DFT results

Calculations on SrBeAsH (P4/nmm, No. 129) with hybrid DFT (HSE06) yield a calculated maximum gap around the Fermi energy of 1.718 eV and a calculated energy of the lowest unoccupied state relative to the highest occupied state of 1.718 eV.
With hybrid DFT (HSE06), we obtain for a neutral missing nickel atom (site 2 of 3) in Ni5Si (Cmmm, No. 65) (36 atoms per supercell) (remark: doubtful) a total magnetization of the cell of 16.86 μB.
With DFT (r2SCAN), we obtain for a neutral missing barium atom (9-fold site) in Ba3Sc2O7 (I4/mmm, No. 139) (60 atoms per supercell) an avg. 1NN radial relaxation around the defect (+ outward, − inward) of 0.188 angstrom and a largest displacement of a host atom of 0.289 angstrom.
Calculations on a neutral missing oxygen atom (site 1 of 4) in TiSi3O8 (P3, No. 143) (36 atoms per supercell) with hybrid DFT (HSE06) yield an avg. 1NN radial relaxation around the defect (+ outward, − inward) of -0.315 angstrom and a largest displacement of a host atom of 0.354 angstrom.
Calculations on the (11-20) Zr2ZnN surface (R-3m, No. 166) (slab thickness = 8.1 Å) with r²SCAN+SOC yield a work function of 3.15 eV.
With DFT-PBEsol, we obtain for In2Al2BP5 (Cm, No. 8) an E_f of -0.25 eV atom⁻¹.
Calculations on a gold dopant on a palladium site in PdGa5 (I4/mcm, No. 140) (1/4 substitution) with DFT-PBEsol (remark: doubtful) yield an electronic DOS in a window of about ±0.4 eV centered on the Fermi energy of 0.235 states/eV per atom.
Calculations on the (110) Ga2Si2O7 surface (C2/m, No. 12) (slab thickness = 9.7 Å) with HISS yield a valence band maximum below the vacuum level of 9.87 eV.
Calculations on a tungsten dopant on a tantalum site (15-fold site) in Ta7Ir6 (R-3m, No. 166) (1/28 substitution) with HISS yield an electronic DOS in a window of about ±0.4 eV centered on the Fermi energy of 0.599 states/eV per atom.
With BLYP, we obtain for Hf3C2Sb (P6_3/mmc, No. 194) an electronic DOS in a window of about ±0.4 eV centered on the Fermi energy of 0.350 states/eV per atom.
Calculations on a neutral missing phosphorus atom (site 4 of 6) in Ga7AlP8 (Pm, No. 6) (relative to the pure elements, supercell of 32 atoms) with hybrid DFT (HSE06) (remark: doubtful: it includes the strain energy of another functional's geometry) yield an E_f of 4.11 eV.
With DFT (r2SCAN), we obtain for TaNb3Mo4 (P2/m, No. 10) an E_f of -0.09 eV atom⁻¹.
Calculations on a bismuth dopant on a carbon site in CuBC4N4 (P-43m, No. 215) (1/16 substitution) with hybrid DFT (HSE06) (remark: doubtful: it includes the strain energy of another functional's geometry) yield a substitution energy of 4.83 eV.
With DFT (r2SCAN), we obtain for the (10-10) Y3NiAl3Ge2 surface (P-62m, No. 189) (slab thickness = 17.9 Å) a surface energy γ of 1.15 J m⁻².
With hybrid DFT (HSE06), we obtain for the (010) Mo3GeSi5 surface (Imm2, No. 44) (slab thickness = 19.3 Å) a calculated energy band gap of 0.00 eV.
Calculations on a hafnium dopant on a tantalum site in Ca2Ta2O7 (C2/m, No. 12) (1/6 substitution) with DFT (LDA) (remark: doubtful: it includes the strain energy of another functional's geometry) yield a substitution energy of 1.67 eV.